formula, theory, remark, energy at the step's foot relative to the terrace [eV]
a single Zr adatom at an A step (with a square microfacet) of Pd(111), RPBE, "the adatom is metastable, as it's lower once it enters or rearranges the surface; the slab's magnetism may be an artefact", -1.235
a single Pd adatom at a close-packed step of Cu(100), DFT-PBEsol, -, -0.504
"Al/Al(111), single adatom at a B-type step with alternating Al and Zn edge atoms", DFT-PBEsol, "the adatom is metastable, as it's lower once it enters or rearranges the surface; the added element's arrangement is assumed", -0.662
a single Cu adatom at a close-packed step of Au(100), r2SCAN+rVV10, -, -0.176
isolated Al adatom at the A-type step (square microfacet) of Mg(0001), RPBE, "the adatom is metastable, as it's lower once it enters or rearranges the surface", -0.930
a single Mo adatom at a B step (with a triangular microfacet) of Re(0001), DFT-PBEsol, -, -0.851
isolated Mn adatom at the A-type step (square microfacet) of Ti(0001), RPBE, "the adatom is metastable, as it's lower once it enters or rearranges the surface; functionals disagree on its spin", -0.494
isolated Hf adatom at a close-packed step edge of Ag(100), DFT-PBEsol, "the adatom is metastable, as it's lower once it enters or rearranges the surface", -0.690
isolated Nb adatom at a close-packed step edge of W(110), r2SCAN+rVV10, the slab's magnetism may be an artefact, -0.749
adsorbed Bi monomer at a type-B step (triangular microfacet) on Zn(0001), RPBE, "the adatom is metastable, as it's lower once it enters or rearranges the surface", -0.599
isolated Fe adatom at a close-packed step edge of Ni(100), RPBE, -, -0.359
a single Mg adatom at a B step (with a triangular microfacet) of Pt(111), r2SCAN+rVV10, the slab's magnetism may be an artefact, -0.688
adsorbed Pt monomer at a type-B step (triangular microfacet) on Ir(111), r2SCAN+rVV10, the program warned about an electronic state, -0.969
isolated Pd adatom at a close-packed step edge of Ta(110), r2SCAN+rVV10, the program warned about an electronic state; the slab's magnetism may be an artefact, -0.433
isolated Ta adatom at a close-packed step edge of Rh(100), DFT-PBEsol, -, -0.476
isolated Fe adatom at a close-packed step edge of Mo(110), r2SCAN+rVV10, the slab's magnetism may be an artefact, -0.621